At the PBEsol level, the (010) surface plane of monoclinic InGaN2 (Cm) (5.0 Å film) shows a surface energy of 1.65 J/m2.
According to r2SCAN, the (110) surface of V2MoRu (Fm-3m) (8.5 Å film) has a surface energy of 3.03 J/m2.